DFT results

1. the reaction AlClI* → AlI* + Cl* on Al/Sc-terminated Al3Sc(111): optB88-vdW//rev-vdW-DF2 (remark: this method puts whole depositions too far uphill) surface reaction energy ΔE, each adsorbate in its own cell -0.04 eV
2. Cl-covered Cu(111) (1.1 Cl atoms per nm² on the terrace), etch step *CuCl + *Cl → CuCl2(g) (the Cu is an adatom, and takes Cl from the terrace), lateral cell area of 0.88 nm²: rev-vdW-DF2//r2SCAN+rVV10 (remark: not checked against measurements; its electronic state is in doubt; the open-shell product is less sure) reaction energy with the separated products as the final state 2.75 eV, product desorption energy 2.92 eV
3. SiClCH3(a) → SiCH3(a) + Cl(a) on CoSi(100)-Co/Si: RPBE//rev-vdW-DF2 (remark: not checked against measurements) surface reaction energy ΔE, each adsorbate in its own cell 0.05 eV
4. amorphous phase of Al2SiO5, reaction Al-O + H2O → Al-OH + H-O of one molecule with one Al-O bond, representative scissile bond of 1.8 Å, attacked Al center 4-fold coordinated by O, departing O 3-fold by Al, angled 123° and 127° from that bond: PBE0-D3(BJ) on r2SCAN+rVV10 geometries (remark: the same calculation in r2SCAN+rVV10 missed its lab check on reaction energies; a learned potential made the glass; other bonds change too; the search is unsure in glasses with a metal; the attacked bond doesn't fully break) ΔE_rxn (vs. free molecule + empty glass, negative = favourable) 0.89 eV
5. amorphous SiO2 with 4.1 OH per 100 Å² of surface, reaction O-H* + Ru(EtCp)(NC4H4) → O-Ru(EtCp)* + pyrrole (Ru(EtCp)(NC4H4) = (ethylcyclopentadienyl)(pyrrolyl)ruthenium) at a full inhibitor layer of bis(dimethylamino)dimethylsilane (bound by SiMe2(NMe2)2 + H* → SiC4H12N* + C2H7N; 2.1 per nm²), lateral cell area: 1.45 nm²: r2SCAN+rVV10 (remark: not checked against measurements; one patch of a glass that a learned potential made; the slab has a lower form) reaction energy from the separated reactants to the adsorbed products 0.40 eV, reaction energy including product desorption, relative to the separated reactants 1.28 eV
6. F-covered Mo(110) (3.6 F atoms per nm² on the terrace), etch step *MoOF2 + *F → MoOF3(g) (the Mo is an adatom, and takes F from the terrace), lateral cell area of 1.12 nm²: rev-vdW-DF2//r2SCAN+rVV10 (remark: not checked against measurements; the open-shell product is less sure) reaction energy with the separated products as the final state 4.28 eV, desorption energy of the gas-phase product from its most stable adsorbed configuration found 4.13 eV
7. reaction of adsorbed Cp with adsorbed atomic O to form adsorbed cyclo[CCHCHCHCH] and adsorbed OH on Rh(111): r2SCAN+rVV10//rev-vdW-DF2 (remark: not checked against measurements; the slab's lower magnetic state isn't used) surface reaction energy ΔE, each adsorbate in its own cell 0.95 eV
8. Si(111), with one Br on each top Si atom, etch step (*Si)3SiBr + H(g) → Si-H-Si, with the radical bridging the two atoms whose bond has parted (H• breaking the Si-Si back bond), 1.15 nm² cell: RPBE//r2SCAN+rVV10 (remark: not checked against measurements; its electronic state is in doubt) reaction energy from the separated reactants to the product -0.43 eV
9. reaction Al(N(CH3)2)2(CH3O)* → Al(N(CH3)2)2* + CH3O* on Al-terminated Al3Ta(110): RPBE//rev-vdW-DF2 (remark: this method puts whole depositions too far uphill) surface reaction energy ΔE, each adsorbate in its own cell 0.34 eV
10. IrO(CH2CHCHCH2)* → IrO* + CH2CHCHCH2* on Ir(111): optB88-vdW//rev-vdW-DF2 (remark: this method puts whole depositions too far uphill) surface reaction energy ΔE, each adsorbate in its own cell -0.54 eV
11. a-Si3N4 with 4.3 NH2/nm² and 4.3 NH/nm², etch step (*N)2SiF2 + HF(g) → (*N)SiF3 + *NH (HF breaking the Si-N back bond; once the site has reacted with 1 HF), site: Si, initial bonds: F 1.59 Å, F 1.61 Å, N 1.73 Å, N 1.75 Å, bond broken: 1.73 Å, cell area: 1.16 nm²: HSE06-D3(BJ)//r2SCAN+rVV10 with a ωB97M-V cluster correction (remark: not checked against measurements; its edge-sharing tetrahedra may be unusually reactive; one patch of a glass that a learned potential made; one site of one small amorphous model; the surface is metastable, as it has a lower form) reaction energy from separated reactants to product -0.14 eV
12. the reaction HCOOH* → HCO* + OH* on Ru(0001): optB88-vdW//rev-vdW-DF2 (remark: not checked against measurements) surface reaction energy ΔE, each adsorbate in its own cell -0.46 eV
13. the reaction SiCl2OC(CH3)(CHC(CH3)(O))* → acac* + SiCl2* on Ni/Si-terminated NiSi(111), acac: acetylacetonate: optB88-vdW//rev-vdW-DF2 (remark: not checked against measurements; the surface itself rearranges) surface reaction energy ΔE, each adsorbate in its own cell 0.12 eV
14. reaction IrF* + H* → Ir* + HF* on Al/Ir-terminated IrAl(110): rev-vdW-DF2 (remark: this method puts whole depositions too far uphill) surface reaction energy ΔE, each adsorbate in its own cell 1.17 eV
15. splitting of chemisorbed SiF2CH3 into adsorbed SiFCH3 and a fluorine adatom on Si-terminated NiSi2(111): optB88-vdW//rev-vdW-DF2 (remark: not checked against measurements) surface reaction energy ΔE, each adsorbate in its own cell 0.35 eV
16. splitting of surface-bound SiCl3N(C(CH3)(NCH(CH3)2))(CH(CH3)2) into surface-bound SiCl3 and N,N'-diisopropylacetamidinate fragments on the Si-terminated (111) face of CoSi2, iPr-amd: N,N'-diisopropylacetamidinate: r2SCAN+rVV10//rev-vdW-DF2 (remark: not checked against measurements; a lower, chelated state may have been missed) surface reaction energy ΔE, each adsorbate in its own cell -1.94 eV